We ran DFT-r2SCAN on a nearest-neighbor Zr<sub>Al</sub>–Si<sub>Al</sub> pair in alpha-aluminum oxide (in its lowest form at each charge) (remark: not checked against measurements) and found that its P<sub>min</sub> (q = -2, E<sub>F</sub> at VBM), lowest principal value of the elastic dipole tensor P<sub>ij</sub> (P > 0 for expansion) is 15.8 eV, its second-largest principal value of the elastic dipole tensor P<sub>ij</sub> at q = -2 with the Fermi level at the valence band edge (positive sign for expansion) is 57.7 eV and its P<sub>max</sub>(q = -2, E<sub>F</sub> = E<sub>VBM</sub>), largest eigenvalue of the elastic dipole tensor (positive = expansion) is 57.7 eV. When a nearest-neighbor N<sub>i</sub>–Sn<sub>Hf</sub> pair in monoclinic hafnia (space group P2<sub>1</sub>/c) (in its lowest form at each charge) is calculated with DFT-r2SCAN (remark: the supercell may bias an open shell's anisotropy; not checked against measurements), the lowest principal value of the force dipole tensor at defect charge q = 0 (positive when it dilates the crystal) is -3.5 eV, the middle principal value of the elastic dipole tensor P<sub>ij</sub> at q = 0 (positive = expands the crystal) is 9.5 eV and the highest principal component of the elastic dipole tensor, P<sub>max</sub> (charge state 0, positive for expansion of the host) is 14.1 eV. When Mn on Ga's site next to Zn on Ga's site in wurtzite GaN (space group P63mc) (in its lowest form at each charge) is calculated with DD-r2SCAN (remark: not checked against measurements), the lowest principal value of the force dipole tensor at defect charge q = 0 (positive when it dilates the crystal) is -1.2 eV, the middle principal value of the elastic dipole tensor P<sub>ij</sub> at q = 0 (positive = expands the crystal) is 0.1 eV and the highest principal component of the elastic dipole tensor, P<sub>max</sub> (charge state 0, positive for expansion of the host) is 5.8 eV. When a nearest-neighbor H<sub>i</sub>–C<sub>P</sub> pair in zinc-blende indium(III) phosphide (space group F-43m) (in its lowest form at each charge) is calculated with DFT-HSE06, the lowest principal value of the force dipole tensor at defect charge q = 0 (positive when it dilates the crystal) is -4.8 eV, the middle principal value of the elastic dipole tensor P<sub>ij</sub> at q = 0 (positive = expands the crystal) is -4.8 eV and the highest principal component of the elastic dipole tensor, P<sub>max</sub> (charge state 0, positive for expansion of the host) is 0.3 eV. We ran DFT-HSE06 on a nearest-neighbor Li<sub>i</sub>–Fe<sub>Ga</sub> pair in beta-gallium(III) oxide (in its lowest form at each charge) (remark: the supercell may bias an open shell's anisotropy; not checked against measurements) and found that its lowest principal value of the force dipole tensor at defect charge q = 0 (positive when it dilates the crystal) is 5.0 eV, its middle principal value of the elastic dipole tensor P<sub>ij</sub> at q = 0 (positive = expands the crystal) is 10.0 eV and its highest principal component of the elastic dipole tensor, P<sub>max</sub> (charge state 0, positive for expansion of the host) is 15.1 eV. When N on O's site next to interstitial H in HfSiO4 (space group I41/amd) (in its lowest form at each charge) is calculated with DD-r2SCAN (remark: not checked against measurements), the P<sub>min</sub> (q = +2, E<sub>F</sub> at VBM), lowest principal value of the elastic dipole tensor P<sub>ij</sub> (P > 0 for expansion) is 1.1 eV, the second-largest principal value of the elastic dipole tensor P<sub>ij</sub> at q = +2 with the Fermi level at the valence band edge (positive sign for expansion) is 7.6 eV and the P<sub>max</sub>(q = +2, E<sub>F</sub> = E<sub>VBM</sub>), largest eigenvalue of the elastic dipole tensor (positive = expansion) is 12.6 eV. We ran DD-r2SCAN on Re<sub>Ga</sub> in CuAu-I ordered InGaAs<sub>2</sub> (space group P-4m2) (an ordered alloy, in its lowest form at each charge) (remark: not checked against measurements) and found that its P<sub>min</sub> (q = +1, E<sub>F</sub> at VBM), lowest principal value of the elastic dipole tensor P<sub>ij</sub> (P > 0 for expansion) is -1.2 eV, its second-largest principal value of the elastic dipole tensor P<sub>ij</sub> at q = +1 with the Fermi level at the valence band edge (positive sign for expansion) is 1.1 eV and its P<sub>max</sub>(q = +1, E<sub>F</sub> = E<sub>VBM</sub>), largest eigenvalue of the elastic dipole tensor (positive = expansion) is 1.1 eV. We ran DFT-HSE06 on a nearest-neighbor Y<sub>Zr</sub>–Ta<sub>Zr</sub> pair in monoclinic zirconium dioxide (in its lowest form at each charge) (remark: the supercell may bias an open shell's anisotropy; not checked against measurements) and found that its P<sub>min</sub> (q = -1, E<sub>F</sub> at VBM), lowest principal value of the elastic dipole tensor P<sub>ij</sub> (P > 0 for expansion) is 1.9 eV, its second-largest principal value of the elastic dipole tensor P<sub>ij</sub> at q = -1 with the Fermi level at the valence band edge (positive sign for expansion) is 4.4 eV and its P<sub>max</sub>(q = -1, E<sub>F</sub> = E<sub>VBM</sub>), largest eigenvalue of the elastic dipole tensor (positive = expansion) is 7.8 eV.